DFT results

formula; system; method; remark; a_iso(¹⁷O) [MHz]; ¹⁷O anisotropic hfi parameter (A∥ − a)/2 [MHz]
α-aluminum oxide; carbon interstitial defect, charge +1, spin 1/2, about C1 symmetry, nucleus: O with 1 C at 1.37 Å and 3 Al at 1.85 to 2.02 Å, 1.37 Å from the atom with the most spin; r2SCAN on HSE06 geometries; "this charge is never the stable one; in a test radical the isotropic part was over 25% off the all-electron value"; -16.3; -13.4